DFT results

According to DFT (r2SCAN), an O vacancy in the near-interface region of SiO2 on polar-face Al0.25Ga0.75N (1.1 Å into the amorphous SiO2 from interface 2, the N face, (000-1), of Al0.25Ga0.75N against SiO2, total charge 0, reaction: Si-Si + H2O → Si-OH + H-Si) (remark: one path at one site in one model; the bonds that change differ from those named; an end point may not be fully relaxed; the path dips below its end; not checked against measurements) has a final-state energy on the reaction path, measured from the unreacted neutral site and isolated H2O of -0.28 eV.